Computed values

[DFT (r2SCAN)] CaNi2Zn3 (P6/mmm), (21-30) surface, no spin: γ_surf = 1.4 J/m2
[DFT (r2SCAN)] ScCu5Ga7 (Imm2), (010) surface: γ_surf = 1.0 J/m2
[r2SCAN+rVV10] monoclinic As2 Cr1 Cu1 Se6 (C2), (110)-oriented surface (remark: perhaps lowered by a distortion): γ_surf = 0.3 J/m2
[r2SCAN+rVV10] tetragonal Ag2 Cd1 Si1 Te4 (I-42m), (101)-oriented surface: γ_surf = 0.4 J/m2
[r2SCAN+rVV10] monoclinic potassium silver telluride KAg3Te2 (C2/m), (20-5)-oriented surface (remark: perhaps lowered by a distortion): γ_surf = 0.4 J/m2
[DFT (r2SCAN)] cubic As4 Si3 (P-43m), (111)-oriented surface (remark: may be polar): γ_surf = 0.8 J/m2
[DFT (PBEsol)] orthorhombic niobium molybdenum boride NbMoB (Cmcm), (111)-oriented surface: γ_surf = 3.2 J/m2
[DFT (r2SCAN)] monoclinic calcium gallium oxide CaGa2O4 (P21/c), (111)-oriented surface: γ_surf = 1.2 J/m2
[DFT (r2SCAN)] tetragonal intermetallic SrZn3Ga (I4mm), (103)-oriented surface: γ_surf = 0.8 J/m2
[DFT (r2SCAN)] orthorhombic yttrium thallium telluride Y5Tl2Te2 (Cmce), (100)-oriented surface: γ_surf = 0.5 J/m2
[DFT (r2SCAN)] monoclinic Hf1 O5 Te1 (C2/c), (11-2)-oriented surface: γ_surf = 1.0 J/m2
[r2SCAN+rVV10] monoclinic H1 O7 P2 Tl1 (P21/c), (100)-oriented surface: γ_surf = 0.6 J/m2